{"compound": "CoPSe", "space_group": "No. 61", "method": "HSE06 with spin–orbit coupling", "carrier concentration n = p in the undoped material at 900 K [cm⁻³]": 2e+16}
{"compound": "CoSi3P3", "space_group": "No. 4", "method": "r2SCAN with spin–orbit coupling", "remark": "The undoped crystal's own electrons and holes change the coefficient by 10 μV/K or more up to 10¹⁸ per cm³ at 900 K, and the second set's often at heavier doping and lower temperature too. Those values hang on the gap, and on giving electrons and holes the same relaxation time. r2SCAN usually makes a gap too narrow. HSE06 gives these bands a gap of 1.87 eV", "undoped Seebeck coefficient α at 900 K (scattering rate ∝ DOS) [μV K⁻¹]": -486}